DFT results

We ran r2SCAN meta-GGA on the (3 1 -1) face of monoclinic titanium zinc oxide (Ti4Zn2O) (#12) and found that its work function φ is 3.9 eV. When cubic strontium manganese hafnium oxide (Sr24MnHf3O32) (#221) is calculated with r2SCAN meta-GGA, the G is 59 GPa and the Young's modulus E is 147 GPa.